When Sr2CaPt2 (P4/mbm) is calculated with r2SCAN meta-GGA, the average Bader charge of Sr is 1.28 e and the average Bader charge of Pt is -1.72 e.
When orthorhombic Rb$_3$TeBr (Pnma, No. 62) is calculated with r²SCAN+rVV10, the average Bader charge of Rb is 0.78 e, the average Bader charge of Te is -1.51 e and the average Bader charge of Br is -0.84 e.
We ran r2SCAN meta-GGA on tetragonal Mg$_5$In$_8$Sn (I-4, No. 82) and found that its average Bader charge of Mg is 1.41 e, its average Bader charge of In is -0.87 e and its average Bader charge of Sn is -0.05 e.
We ran r2SCAN meta-GGA on monoclinic Sr$_3$PtAu$_3$ (C2/m, No. 12) and found that its average Bader charge of Sr is 1.41 e, its average Bader charge of Pt is -1.05 e and its average Bader charge of Au is -1.06 e.